When HfO₂:Sc with a 3-fold VO beside the dopant (Δμ(O) = −2.8 eV) is calculated with HSE06 hybrid DFT, the relaxation energy E_rel of the first electron is 1.18 eV, the photoionization energy of the first trapped electron is 2.92 eV and the binding energy E_bind is 0.913 eV.